Relaxed structures from a DFT study of these cases:
- tetrakis(tert-butoxo)hafnium adsorbed on bare NiAl(110)
- the reaction Hf(OtBu)4 → C16H35HfO4* + H* (by C-H scission; Hf(OtBu)4 = tetrakis(tert-butoxo)hafnium) on bare NiAl(110)
- the reaction Hf(OtBu)4 → Hf(OtBu)3* + OtBu* (Hf(OtBu)4 = tetrakis(tert-butoxo)hafnium) on bare NiAl(110)

They can include metastable forms and reference structures, such as a clean host or a free molecule. Learned potentials proposed many of the starting structures, and made any amorphous part.

A slab (Al32C16H36HfNi32O4), relaxed in r2SCAN+rVV10 with the first 32 atoms held:
121
Lattice="11.4299 0 0 -5.7149 8.0822 0 0 0 30" pbc="T T F"
Al 1.429 0 6
Al 4.286 0 6
Al 7.144 0 6
Al 10.001 0 6
Ni 0 2.021 6
Ni 2.858 2.021 6
Ni 5.715 2.021 6
Ni 8.572 2.021 6
Al -1.429 4.041 6
Al 1.429 4.041 6
Al 4.286 4.041 6
Al 7.144 4.041 6
Ni -2.858 6.062 6
Ni 0 6.062 6
Ni 2.858 6.062 6
Ni 5.715 6.062 6
Ni 0 0 8.021
Ni 2.858 0 8.021
Ni 5.715 0 8.021
Ni 8.572 0 8.021
Al -1.429 2.021 8.021
Al 1.429 2.021 8.021
Al 4.286 2.021 8.021
Al 7.144 2.021 8.021
Ni -2.858 4.041 8.021
Ni 0 4.041 8.021
Ni 2.858 4.041 8.021
Ni 5.715 4.041 8.021
Al -4.286 6.062 8.021
Al -1.429 6.062 8.021
Al 1.429 6.062 8.021
Al 4.286 6.062 8.021
Al 7.143 0.021 10.034
Al 10.001 0.003 10.005
Ni 0.047 2.021 10.043
Ni 2.816 2.02 10.048
Ni 5.687 2.034 9.987
Ni 8.594 2.036 9.995
Al 1.43 4.041 10.034
Al 7.14 4.042 10.029
Ni -2.834 6.047 9.995
Ni 0.047 6.061 10.045
Ni 2.816 6.063 10.048
Ni 5.686 6.05 9.986
Al -4.286 8.062 10.034
Al -1.428 8.08 10.005
Al -1.392 4.041 10.058
Al 4.253 4.042 10.054
Ni 5.691 0.014 11.908
Ni 8.596 0.033 11.905
Ni -2.854 4.042 11.935
Ni 5.699 4.042 11.939
Ni -2.831 8.05 11.904
Ni 5.69 8.069 11.907
Al 7.13 2.042 12.047
Ni 0.122 4.041 12.018
Ni 2.758 4.042 12.001
Al 7.129 6.041 12.045
Al 4.273 2.04 12.088
Al -1.402 2.054 12.075
Al -1.402 6.028 12.077
Al 4.272 6.044 12.088
Al 1.446 1.929 12.483
Al 1.444 6.153 12.485
H 7.911 0.639 14.211
H -3.567 7.416 14.208
H 5.494 0.167 14.401
O 1.541 1.971 14.385
O 1.529 6.108 14.386
H 5.474 7.946 14.395
Hf 1.422 4.041 14.786
H 5.259 2.88 14.932
H 8.979 3.123 14.991
H -2.478 4.879 14.977
H 5.17 5.34 14.991
H 3.326 0.183 15.204
C 8.046 0.173 15.189
H -0.757 1.347 15.196
H -0.757 6.761 15.181
C -3.407 7.887 15.179
H 3.34 7.856 15.235
C -0.099 0.483 15.287
C -0.091 7.618 15.287
C 1.335 0.937 15.41
C 1.336 7.143 15.414
C -2.52 4.005 15.631
O 3.018 4.052 15.834
O -0.15 4.037 15.924
H 7.93 0.941 15.959
C 5.049 2.812 16.003
H -3.526 7.128 15.957
H 7.938 3.993 16.129
C 5.045 5.296 16.077
H 5.335 0.102 16.171
H 4.46 1.916 16.181
H 5.328 7.99 16.166
H 4.504 6.182 16.402
H 5.998 2.713 16.536
C 4.286 4.04 16.473
H 6.036 5.312 16.539
C -1.389 4.032 16.647
C 1.609 1.49 16.806
C 1.591 6.582 16.811
H 2.665 1.709 16.931
H 2.639 6.331 16.939
H 10.027 1.879 17.015
H 1.037 2.387 17.028
H 0.992 5.703 17.029
H -1.451 6.192 16.959
H 1.329 0.726 17.535
C -1.504 5.272 17.534
H 1.331 7.356 17.537
C -1.469 2.813 17.567
C 4.077 4.002 17.987
H 9.005 2.828 18.095
H -2.465 5.25 18.052
H -0.674 2.836 18.313
H 3.541 3.1 18.286
H 3.5 4.867 18.318
H -0.718 5.285 18.292
H 5.041 4.014 18.501

A slab (Al32C16H36HfNi32O4), relaxed in r2SCAN+rVV10 with the first 32 atoms held:
121
Lattice="11.4299 0 0 -5.7149 8.0822 0 0 0 30" pbc="T T F"
Al 1.429 0 6
Al 4.286 0 6
Al 7.144 0 6
Al 10.001 0 6
Ni 0 2.021 6
Ni 2.858 2.021 6
Ni 5.715 2.021 6
Ni 8.572 2.021 6
Al -1.429 4.041 6
Al 1.429 4.041 6
Al 4.286 4.041 6
Al 7.144 4.041 6
Ni -2.858 6.062 6
Ni 0 6.062 6
Ni 2.858 6.062 6
Ni 5.715 6.062 6
Ni 0 0 8.021
Ni 2.858 0 8.021
Ni 5.715 0 8.021
Ni 8.572 0 8.021
Al -1.429 2.021 8.021
Al 1.429 2.021 8.021
Al 4.286 2.021 8.021
Al 7.144 2.021 8.021
Ni -2.858 4.041 8.021
Ni 0 4.041 8.021
Ni 2.858 4.041 8.021
Ni 5.715 4.041 8.021
Al -4.286 6.062 8.021
Al -1.429 6.062 8.021
Al 1.429 6.062 8.021
Al 4.286 6.062 8.021
Al 7.143 0.02 10.035
Al 10.001 0.003 10.007
Ni 0.043 2.023 10.046
Ni 2.817 2.021 10.048
Ni 5.69 2.033 9.988
Ni 8.593 2.036 9.996
Al 1.429 4.041 10.032
Al 4.259 4.042 10.049
Al 7.141 4.042 10.033
Ni -2.837 6.047 9.996
Ni 5.69 6.05 9.988
Ni 0.044 6.06 10.046
Ni 2.817 6.062 10.048
Al -4.287 8.063 10.035
Al -1.428 8.08 10.007
Al -1.398 4.041 10.055
Ni 5.691 0.013 11.909
Ni 8.595 0.03 11.904
Ni -2.854 4.042 11.945
Ni 5.697 4.042 11.944
Ni -2.834 8.053 11.905
Ni 5.69 8.07 11.909
Ni 0.108 4.042 12.005
Ni 2.77 4.041 11.989
Al 4.275 2.042 12.082
Al 7.132 2.045 12.052
Al -1.409 2.058 12.08
Al -1.409 6.025 12.08
Al 4.274 6.041 12.082
Al 7.132 6.038 12.051
Al 1.443 1.951 12.446
Al 1.443 6.132 12.448
H 8.153 0.498 14.108
H -3.269 7.586 14.106
H 5.647 0.282 14.277
H 5.655 7.794 14.27
O 1.525 1.998 14.351
O 1.53 6.085 14.354
Hf 1.463 4.041 14.798
C 8.181 0.09 15.123
H -0.723 1.139 15.066
H 5.168 2.756 15.083
H 5.177 5.308 15.077
H -0.724 6.929 15.065
C -3.238 8.001 15.119
C 0.006 0.339 15.167
C 0 7.734 15.17
H 3.444 0.392 15.26
C 1.382 0.924 15.341
C 1.38 7.158 15.344
H 3.437 7.712 15.276
H 9.108 2.789 15.622
H -2.327 5.29 15.626
H 8.054 0.912 15.826
H -3.35 7.183 15.828
O 3.032 4.038 15.884
H 5.455 0.25 16.041
O -0.075 4.042 15.963
H 5.467 7.816 16.035
C 5.048 2.794 16.169
C 5.048 5.28 16.162
H 4.511 1.905 16.495
H 4.506 6.171 16.475
H 6.04 2.786 16.628
C 4.276 4.038 16.57
H 6.037 5.296 16.629
C 9.425 2.808 16.667
C -2.008 5.27 16.67
C 1.532 1.451 16.764
C 1.534 6.63 16.766
H 2.514 1.885 16.921
H 9.967 1.89 16.892
C -1.147 4.04 16.907
H -1.467 6.188 16.896
H 2.518 6.2 16.92
H 0.78 2.196 16.999
H 0.786 5.882 17.003
H 8.535 2.841 17.301
H -2.897 5.234 17.306
H 1.411 0.609 17.449
H 1.412 7.471 17.452
C 4.014 4.042 18.077
C -0.613 4.039 18.342
H 3.445 3.16 18.375
H 3.45 4.928 18.373
H -0.006 3.157 18.546
H -0.011 4.924 18.548
H 4.96 4.04 18.622
H -1.454 4.036 19.038

A slab (Al32C16H36HfNi32O4), relaxed in r2SCAN+rVV10 with the first 32 atoms held:
121
Lattice="11.4299 0 0 -5.7149 8.0822 0 0 0 30" pbc="T T F"
Al 1.429 0 6
Al 4.286 0 6
Al 7.144 0 6
Al 10.001 0 6
Ni 0 2.021 6
Ni 2.858 2.021 6
Ni 5.715 2.021 6
Ni 8.572 2.021 6
Al -1.429 4.041 6
Al 1.429 4.041 6
Al 4.286 4.041 6
Al 7.144 4.041 6
Ni -2.858 6.062 6
Ni 0 6.062 6
Ni 2.858 6.062 6
Ni 5.715 6.062 6
Ni 0 0 8.021
Ni 2.858 0 8.021
Ni 5.715 0 8.021
Ni 8.572 0 8.021
Al -1.429 2.021 8.021
Al 1.429 2.021 8.021
Al 4.286 2.021 8.021
Al 7.144 2.021 8.021
Ni -2.858 4.041 8.021
Ni 0 4.041 8.021
Ni 2.858 4.041 8.021
Ni 5.715 4.041 8.021
Al -4.286 6.062 8.021
Al -1.429 6.062 8.021
Al 1.429 6.062 8.021
Al 4.286 6.062 8.021
Al 1.428 0.019 10.033
Al 4.286 0.002 10.007
Ni -0.026 2.033 9.985
Ni 2.879 2.035 9.996
Ni 5.759 2.021 10.048
Ni 8.532 2.019 10.048
Al -1.457 4.041 10.048
Al 1.426 4.042 10.032
Al 7.144 4.041 10.031
Ni -0.024 6.05 9.987
Ni 2.88 6.047 9.996
Ni -2.899 6.061 10.047
Ni 5.758 6.06 10.045
Al 1.428 8.062 10.036
Al 4.286 8.08 10.007
Al 4.317 4.041 10.054
Ni 2.88 0.031 11.906
Ni 11.408 0.01 11.908
Ni -0.017 4.041 11.941
Ni 2.861 4.04 11.943
Ni -0.025 8.068 11.91
Ni 2.882 8.052 11.908
Al 1.415 2.045 12.047
Ni 5.824 4.042 12.005
Ni 8.484 4.04 11.991
Al -1.437 2.044 12.083
Al 4.305 2.058 12.08
Al -1.44 6.037 12.078
Al 1.419 6.037 12.05
Al 4.307 6.022 12.079
Al 7.156 1.949 12.449
Al -4.269 6.131 12.45
H 2.358 0.534 14.104
H 2.462 7.591 14.124
H -0.126 0.218 14.258
H -0.045 7.769 14.259
O 7.215 1.999 14.353
O -4.169 6.089 14.356
Hf 7.161 4.042 14.798
H -0.507 5.169 15.046
C 2.393 0.141 15.125
H 4.979 1.104 15.05
H 4.969 6.863 15.07
C 2.484 8.022 15.131
C 5.719 0.315 15.156
H -0.634 2.638 15.175
C 5.672 7.687 15.163
H 9.154 0.438 15.265
C 7.083 0.923 15.343
C -4.36 7.158 15.344
H -2.328 7.822 15.302
H 3.393 2.776 15.608
H 3.337 5.276 15.635
H 2.209 0.965 15.814
O -2.712 4.012 15.902
H 2.395 7.212 15.852
H 11.11 0.212 16.022
O 5.615 4.057 15.953
H -0.248 7.786 16.021
C -0.684 5.232 16.123
C -0.711 2.751 16.259
H -1.25 6.138 16.331
C -1.472 4.023 16.595
H 0.28 5.297 16.634
H -1.219 1.881 16.673
H 0.301 2.789 16.673
C 3.704 2.794 16.655
C 3.669 5.255 16.675
C 7.205 1.451 16.768
C -4.181 6.638 16.765
H 4.252 1.88 16.879
H 8.179 1.897 16.943
C 4.546 4.035 16.901
H 4.207 6.176 16.898
H -3.167 6.286 16.928
H 6.44 2.186 16.989
H 6.557 5.835 16.998
H 2.811 2.816 17.284
H 2.789 5.211 17.321
H 7.081 0.608 17.45
H -4.371 7.466 17.452
C -1.741 4.096 18.098
C 5.084 4.038 18.334
H 9.082 3.249 18.422
H -2.269 5.013 18.363
H 5.731 3.182 18.526
H -0.799 4.073 18.65
H 5.641 4.948 18.553
H 4.245 3.985 19.032

A slab (Al32C16H36HfNi32O4), relaxed in r2SCAN+rVV10 with the first 32 atoms held:
121
Lattice="11.4299 0 0 -5.7149 8.0822 0 0 0 30" pbc="T T F"
Al 1.429 0 6
Al 4.286 0 6
Al 7.144 0 6
Al 10.001 0 6
Ni 0 2.021 6
Ni 2.858 2.021 6
Ni 5.715 2.021 6
Ni 8.572 2.021 6
Al -1.429 4.041 6
Al 1.429 4.041 6
Al 4.286 4.041 6
Al 7.144 4.041 6
Ni -2.858 6.062 6
Ni 0 6.062 6
Ni 2.858 6.062 6
Ni 5.715 6.062 6
Ni 0 0 8.021
Ni 2.858 0 8.021
Ni 5.715 0 8.021
Ni 8.572 0 8.021
Al -1.429 2.021 8.021
Al 1.429 2.021 8.021
Al 4.286 2.021 8.021
Al 7.144 2.021 8.021
Ni -2.858 4.041 8.021
Ni 0 4.041 8.021
Ni 2.858 4.041 8.021
Ni 5.715 4.041 8.021
Al -4.286 6.062 8.021
Al -1.429 6.062 8.021
Al 1.429 6.062 8.021
Al 4.286 6.062 8.021
Al 4.267 0.006 10.047
Al 7.156 0.019 10.015
Al 9.985 0.002 9.988
Ni 5.702 2.026 10.004
Ni 8.59 2.046 9.991
Al -1.402 4.045 10.039
Al 1.425 4.043 10.028
Al 4.261 4.039 10.035
Al 7.144 4.04 10.027
Ni -2.839 6.08 10.049
Ni 0.041 6.071 10.04
Ni 2.816 6.055 10.039
Ni 5.7 6.057 9.996
Al -4.263 8.067 10.034
Ni 0.041 2.009 10.064
Ni 2.803 2.011 10.099
Ni 5.766 0.007 11.89
Ni 8.586 0.006 11.906
Ni -2.836 4.04 11.94
Ni 5.69 4.018 11.944
Ni 5.64 8.06 11.885
Ni 0.08 4.063 11.981
Ni 2.78 4.061 11.987
Al 7.12 5.964 12.04
Al -1.429 2.049 12.087
Al 4.285 2.05 12.06
Al 7.162 2.039 12.075
Al -1.384 6.014 12.075
Al 4.268 6.022 12.072
Ni -2.789 8.032 12.161
Al 1.409 2.025 12.339
Al 1.44 6.118 12.507
H -4.334 7.798 12.589
C 3.16 0.203 14.146
H 6.351 0.432 14.2
O 1.527 1.958 14.222
H 5.78 7.951 14.176
H 8.895 0.108 14.3
H 3.99 0.877 14.382
O 1.436 6.032 14.414
H -2.268 7.316 14.565
Hf 1.713 3.977 14.789
C 1.945 0.731 14.903
H -2.044 4.844 15.04
H -4.583 6.825 15.029
C -4.949 7.855 15.009
H 3.788 6.717 15.059
C 6.423 0.119 15.246
H 9.688 2.367 15.23
C 3.117 7.562 15.195
H 5.785 3.344 15.433
C 1.701 7.078 15.415
H -0.282 7.905 15.591
H 6.763 0.975 15.828
O 3.303 4.048 15.868
H -5.509 8.037 15.926
H 9.17 0.063 16.049
O 0.237 3.892 15.993
H 5.358 5.711 16.007
C -1.913 4.949 16.121
C 2.352 1.063 16.334
H 3.232 1.691 16.348
C -1.639 2.478 16.312
H -1.475 5.927 16.328
H 5.03 2.047 16.367
C 5.41 3.063 16.422
C -1.021 3.826 16.643
H -2.9 4.906 16.592
H -0.997 1.679 16.685
H 8.802 2.376 16.768
C 1.524 6.54 16.831
H 2.574 0.133 16.863
H 1.54 1.573 16.86
C 4.329 4.037 16.867
C 4.965 5.416 16.976
H 2.172 5.696 17.047
H 0.494 6.238 16.997
H 6.243 3.072 17.13
H 4.259 6.172 17.319
H 1.763 7.346 17.529
H 5.795 5.378 17.685
C -0.796 3.945 18.149
H 3.33 2.627 18.198
C 3.734 3.637 18.217
H -0.359 4.91 18.408
H -0.117 3.159 18.487
H 2.932 4.321 18.501
H -1.742 3.841 18.684
H 4.506 3.682 18.988

A slab (Al32C16H36HfNi32O4), relaxed in r2SCAN+rVV10 with the first 32 atoms held:
121
Lattice="11.4299 0 0 -5.7149 8.0822 0 0 0 30" pbc="T T F"
Al 1.429 0 6
Al 4.286 0 6
Al 7.144 0 6
Al 10.001 0 6
Ni 0 2.021 6
Ni 2.858 2.021 6
Ni 5.715 2.021 6
Ni 8.572 2.021 6
Al -1.429 4.041 6
Al 1.429 4.041 6
Al 4.286 4.041 6
Al 7.144 4.041 6
Ni -2.858 6.062 6
Ni 0 6.062 6
Ni 2.858 6.062 6
Ni 5.715 6.062 6
Ni 0 0 8.021
Ni 2.858 0 8.021
Ni 5.715 0 8.021
Ni 8.572 0 8.021
Al -1.429 2.021 8.021
Al 1.429 2.021 8.021
Al 4.286 2.021 8.021
Al 7.144 2.021 8.021
Ni -2.858 4.041 8.021
Ni 0 4.041 8.021
Ni 2.858 4.041 8.021
Ni 5.715 4.041 8.021
Al -4.286 6.062 8.021
Al -1.429 6.062 8.021
Al 1.429 6.062 8.021
Al 4.286 6.062 8.021
Al 4.291 0.014 10.024
Al 7.141 0.021 10.024
Al 9.998 0.01 10.028
Ni 5.692 2.048 9.991
Ni 8.586 2.04 9.986
Al -1.398 4.041 10.048
Al 7.142 4.046 10.019
Ni -2.825 6.071 10.014
Ni 0.012 6.057 10.002
Ni 2.845 6.053 10.01
Ni 5.682 6.071 10.017
Al -4.281 8.077 10.037
Ni 0.049 2.02 10.088
Ni 2.819 2.027 10.091
Al 4.25 4.048 10.066
Al 1.434 4.053 10.062
Ni 8.569 0.048 11.92
Ni 5.712 0.051 11.928
Ni -2.836 4.055 11.932
Ni 5.703 4.059 11.942
Ni -2.77 8.031 11.949
Ni 5.649 8.024 11.948
Al 7.143 2.069 12.05
Ni 0.042 4.06 12.036
Al 7.148 5.991 11.985
Al -1.454 2.058 12.087
Al 4.309 2.066 12.105
Ni 2.782 4.087 12.126
Al -1.385 6.061 12.117
Al 1.415 6.137 12.073
Al 4.244 6.064 12.132
Al 1.437 2.082 12.244
O 1.467 0.597 13.336
H 6.967 0.848 14.369
H 6.834 6.201 14.418
H -2.883 6.686 14.539
H 8.655 0.44 14.672
H 5.061 7.87 14.705
C 1.439 0.241 14.755
Hf 1.895 4.708 14.847
H 5.911 4.136 14.933
C -3.888 6.87 14.921
H 3.404 1.088 14.971
H -0.277 1.494 15.043
C 0.025 0.464 15.233
C 7.717 0.727 15.153
H 5.329 2.523 15.325
O 1.545 6.494 15.406
C 2.445 1.098 15.493
H -2.085 4.35 15.478
H 2.093 2.12 15.605
H 7.853 1.684 15.656
H -0.548 8.018 15.74
C 5.674 3.462 15.759
O 0.479 3.758 15.784
O 3.464 4.319 15.849
H -1.16 5.793 15.902
H -3.906 6.608 15.98
C 1.549 7.733 16.117
H -0.045 0.274 16.305
H 6.586 3.275 16.33
C -1.572 4.864 16.295
H 5.248 6.111 16.442
H 2.596 0.697 16.499
H 9.813 2.169 16.545
C 0.134 8.032 16.592
C 4.606 4.07 16.653
C -0.459 3.982 16.843
H 3.535 7.552 16.93
H 5.818 0.941 17.043
H -2.301 5.105 17.074
C 5.109 5.382 17.238
C -1.051 2.665 17.33
H -0.211 7.31 17.332
C 2.515 7.663 17.292
H 3.867 2.173 17.4
H -0.266 1.993 17.68
H 6.067 5.227 17.739
H 0.782 5.534 17.687
C 4.212 3.129 17.787
H 8.17 0.506 17.869
C 0.276 4.63 18.012
H 4.402 5.78 17.965
H 2.286 6.829 17.955
H -1.726 2.864 18.165
H 5.066 2.95 18.445
H 3.412 3.578 18.379
H 1.024 3.939 18.406
H -0.417 4.886 18.818
